Computed values

r2SCAN+rVV10 predicts that Ni2N3O3F7 (space group Cm) has an incompressibility of 64 GPa.

r2SCAN+rVV10 predicts that K2NiC25N(PF6)F4 (space group P1) (remark: the magnetic order is undecided) has a magnetization M of 0.05 μ_B/atom.